At the AM05 level, P substituting for Se (next to 4 Hg) in HgZn2S2Se (space group P3m1) (1 in 6) (remark: doubtful: the moment doesn't fit the electron count, so bands are partly filled on this k-mesh) shows a total spin magnetic moment of the cell of 0.550 Bohr magnetons and a maximum site-projected spin moment of 0.108 Bohr magnetons. According to PBE+D3, a neutral Al vacancy defect (site 1 of 2) in InGaAl2N4 (space group Pm) (32-atom cell) has a total spin magnetic moment of the cell of 3 Bohr magnetons and a maximum site-projected spin moment of 0.597 Bohr magnetons.